Ag4 In1 Sb1 Sn2 [Pmm2, No. 25] was studied in HSE (remark: doubtful: it relaxed to a cell whose proportions differ from the given one's by over 8%), where its density of states within about 0.2 eV of the Fermi level equals 0.297 states/eV per atom. Within r2SCAN+SOC, In2 Lu1 [P6/mmm, No. 191] is found to have a density of states within about 0.2 eV of the Fermi level of 0.366 states/eV per atom. Within GGA-PBEsol, Cr3Co [Pm-3n] is found to have a density of states within about 0.2 eV of the Fermi level of 1.452 states/eV per atom, a spin polarisation near the Fermi level of -9.13 %, a shear modulus (Hill average) of 130.8 GPa, a Young's modulus (Hill average) of 338.9 GPa, an elastic constant C11 of 511.3 GPa and an elastic constant C12 of 158.8 GPa. Pb1 Pt2 Si2 [P6$_{3}$/mmc, No. 194] was studied in HSE03+SOC, where its density of states within about 0.2 eV of the Fermi level equals 0.269 states/eV per atom.